AM05 gives orthorhombic ordered CuIn0.5Ga0.5TeSe in Fmm2 (remark: doubtful: it includes the strain energy of another functional's geometry) an energy of formation of -0.3 eV/atom. AM05 gives Ba3SrPd4Ag2 in C2 an energy of formation of -0.5 eV/atom. RPA@PBEsol predicts that tetragonal Ti2Ru3Al intermetallic in P4/mmm (remark: doubtful: it includes the strain energy of another functional's geometry) has an energy of formation of -0.8 eV/atom. AM05 predicts that orthorhombic Ti2NbSn intermetallic in Cmcm (remark: doubtful: it includes the strain energy of another functional's geometry) has an energy of formation of -0.4 eV/atom. WC predicts that monoclinic Ba2MgB2S6 in C2/m has an energy of formation of -1.5 eV/atom. DFT-PBEsol predicts that orthorhombic SnGe2O6 in Ima2 has an energy of formation of -1.5 eV/atom. MS1 gives RbNa2BN2 in I4/mmm an energy of formation of -0.5 eV/atom. DFT (r2SCAN) gives orthorhombic ordered MnSb0.2As0.8 in Immm an energy of formation of -0.4 eV/atom.